- 4H-SiC (space group P63mc), Au_{Si}, 4H polytype, charge -1, spin 1, on the hexagonal site of Si, about Cs symmetry, nucleus: Au with 4 C at 2.13 to 2.14 Å, part of the defect and with the most spin: HSE06 (remark: transition-metal guests' couplings missed their lab check; the ground state is unsure; the orbital term is left out, and may be large) ¹⁹⁷Au isotropic hyperfine coupling constant -68.2 MHz, gold-197 anisotropic hf parameter b (A∥ = a + 2b) -11.3 MHz
- Si, Au_{Si}-Ga_{Si} complex, charge -1, spin 1/2, about Cs symmetry, nucleus: Au with 3 Si at 2.36 to 2.39 Å and 1 Ga at 2.65 Å, part of the defect, 2.39 Å from the atom with the most spin: PBEsol on HSE06 geometries (remark: transition-metal guests' couplings missed their lab check; the orbital term is left out, and may be large) ¹⁹⁷Au isotropic hyperfine coupling constant -14.4 MHz, gold-197 anisotropic hf parameter b (A∥ = a + 2b) 15.5 MHz